DFT-r2SCAN predicts that I₂Mg₉Se₈ (P-3m1, No. 164) has a V/N of 23 Å³/atom.
DFT-HSE06 predicts that GeK₃Sb₃Sn₂ (P3m1, No. 156) has a calculated minimum direct energy gap of 0.58 eV.
r²SCAN+rVV10 predicts that KAuSe2 (P4/mbm) has a calculated E_P at the smallest direct gap of 0.02 eV and a calculated absorption onset relative to the band gap of 0.57 eV.
r²SCAN+rVV10 predicts that CuPt-ordered AlInP₂ (R3m, No. 160) has a m_e* of 0.35 mₑ.
r²SCAN+rVV10 gives orthorhombic SiSr₂ (Pnma, No. 62) a min ω_opt(Γ) of 63 1/cm and a wavenumber of the highest vibrational mode at the Brillouin zone center with TO–LO splitting of 257 1/cm.
r²SCAN+rVV10 gives Cd₃Cl₂In₂Te₅ (Pmma, No. 51) a theoretical density of 5.29 g/cc, a formation energy ΔE_cp relative to the most competing phases of 36 meV/atom and a cohesion energy of 2.72 eV per atom.
r²SCAN, averaged at 300 K predicts that Ag₂Cl₆Pd (P-31m, No. 162) has a mean hole effective mass m_h* of 1.063 mₑ.
DFT-r2SCAN gives TiOF2 (P4/mmm) a net spin moment of 0.0 μB per atom.